Calculated properties

formula; symmetry; system; theory; result
CsKTeI₄; Pmmm; -; HSE06 hybrid DFT; computed energy band gap 1.8 eV
LiCrCl₃; Cc; -; r²SCAN+U; net spin moment 0.8 Bohr magnetons per atom
Ca₂ScAlO₅; Ima2; -; r2SCAN meta-GGA; "crystal density 3.38 g/cc; E_compound − E_competing phases 40 meV atom⁻¹; energy of cohesion 6.30 eV/atom"
NiMnSc₂O₆; P2₁/c; -; r²SCAN+U; computed energy band gap 2.1 eV
RbMn₄AsSe₃; Amm2; -; r²SCAN+rVV10; "maximum local magnetic moment 4.00 μB; saturation magnetization 0.00 T; min(E_non-FM) − EFM -447 meV per magnetic atom"
YMnB₄; Cmmm; double counting: fixed, kelvin: 600; PBEsol+DMFT at 600 K with a fixed double counting, paramagnetic; "DMFT bandgap Eg in the PM phase 0.0 eV; DMFT mass enhancement 2.1; DMFT Sommerfeld coefficient Cel/T per formula unit 17.9 mJ/(mol K²); max. long-lived local moment mz (DMFT, PM phase) 0.9 μB; largest equal-time local moment ⟨m_z²⟩^(1/2) from dynamical mean-field theory (DMFT) 2.10 μB"
RbRuO₄; Pnma; -; HSE06 hybrid DFT; HSE06-calculated average altermagnetic (AM) splitting of opposite-spin bands 0.000 eV
SrGa2Se4; Cccm; -; r²SCAN+D3; "crystal density 4.86 g/cc; E_compound − E_competing phases -51 meV atom⁻¹"
Co₅N; I4/m; -; r2SCAN meta-GGA; "crystal density 8.46 g/cc; E_compound − E_competing phases 117 meV atom⁻¹; energy of cohesion 4.62 eV/atom; DOS at EF 0.42 per eV per atom"
CrWO₃F₃; R3; -; r2SCAN meta-GGA; "crystal density 5.40 g/cc; E_compound − E_competing phases 1 meV atom⁻¹; energy of cohesion 5.53 eV/atom"
EuNiO₂; P4/mmm; -; r2SCAN meta-GGA; formation enthalpy -2.2 eV/atom
Pb₂Y₂O₇; Fd3̄m; -; r2SCAN meta-GGA; average volume per atom 14 Å^3/atom
lutetium(III) selenide; C2/m; -; optB86b-vdW; formation enthalpy -1.8 eV/atom
LiCaVO4; Cmcm; -; r²SCAN+U; computed smallest direct gap 4.06 eV
Cs3AlF6; R-3; -; DD-r²SCANH with spin-orbit coupling; computed energy band gap 11.8 eV
HfVI6; P-31m; -; r²SCAN+rVV10; average volume per atom 37 Å^3/atom